Simulation summary

Task: estimate the rVV10 result for CS2 in Cmce (at 4 GPa).
Answer: V/N 19.8 A^3/atom

Task: estimate the r2SCAN result for Al2 N1 P1 Ti6 in C2/m, monoclinic.
Answer: V/N 15.3 A^3/atom

Task: estimate the PBEsol result for Hg2 S1 Se1 in R3m, rhombohedral (R3m-type order, 25% pairs of dissimilar atoms).
Answer: V/N 27.2 A^3/atom

Q: What does PET-OMAD-S (machine-learned potential) give for Hf9 Ni11 in I4/m, tetragonal (at a pressure of 6 GPa)?
A: The V/N is 14.6 A^3/atom.